## Pd5Ga3 (Pbam)
DFT (PBEsol) results
net magnetic moment μ: 0.00 μB/atom

## NiTa2O6 (P42/mnm)
r²SCAN+rVV10 results
net magnetic moment μ: 0.00 μB/atom

## zinc hafnium titanium oxide (Zn₁₂HfTi₂₃O₆₀) (Cm)
r2SCAN meta-GGA results
net magnetic moment μ: 0.00 μB/atom

## Sb₄AsTe₇ (P3̄m1)
r²SCAN+D4 results
net magnetic moment μ: 0.00 μB/atom

## copper chromium vanadium sulfide (CuCrVS₄) (Imma)
r2SCAN meta-GGA results
net magnetic moment μ: 0.58 μB/atom

## Nd₃SbTe₂ (Immm)
r²SCAN+rVV10 results
remark: 4f moments left out
net magnetic moment μ: 0.00 μB/atom

## calcium palladium phosphide (CaPd₄P₃) (Pnma)
r2SCAN meta-GGA results
net magnetic moment μ: 0.00 μB/atom

## Magnéli phase V₆O₁₁
r²SCAN+U results
net magnetic moment μ: 0.47 μB/atom

## Th6Mn23-type Fe₂₃Y₆ (Fm3̄m)
r2SCAN meta-GGA results
net magnetic moment μ: 1.88 μB/atom
lab value: saturation moment per atom = 1.57 μB (Th6Mn23 type, powder, 4.2 K, Faraday magnetometry)

## barium cadmium nickel fluoride (Ba₈CdNi₇F₃₂) (P1)
r²SCAN+U results
remark: the magnetic order is undecided
net magnetic moment μ: 0.04 μB/atom

## KBO₂ (R3̄c)
r²SCAN+rVV10 results
net magnetic moment μ: 0.00 μB/atom

## wolframite-type WMgO₄ (P2/c)
r²SCAN+U results
net magnetic moment μ: 0.00 μB/atom